First-principles data

## amorphous InGaZnO4 cooled from the melt at 270 K/ps, H atom (neighbours Ga at 1.59 Å (which has 4 O), Ga at 1.74 Å (3 O); nearest O at 2.39 and 2.49 Å) at an O vacancy holding one H (charge 0; as H on metal; the missing O was bonded to 1 In and 2 Ga; nearest metals Ga at 1.7 Å, Ga at 1.7 Å, Zn at 2.9 Å, In at 3.4 Å and Zn at 3.5 Å)
r2SCAN meta-GGA results
remark: a learned potential made the glass; this form is never the stable one in HSE06
integrated s spin density within the atom's PAW sphere: 0.001 electrons